First-principles data

Compound; Case; Theory; Remark; Adsorption energy (negative if bound) [eV]
SiCl4 on NH2/H-terminated Si(100)-(2×1), one of each per dimer, with the NH2 groups all on one side of the dimer row; associative (non-dissociative) adsorption at 0.85 nm⁻²; HSE06-D3//r²SCAN+rVV10; not checked against measurements; -0.56
pyrrole adsorbed on amorphous SiO2 with 4.1 F per nm²; associative (non-dissociative) adsorption at 0.69 nm⁻²; RPBE-D3//r²SCAN+rVV10; "not checked against measurements; one small patch, and a learned potential made the glass; the surface is metastable, as it has a lower form"; -0.45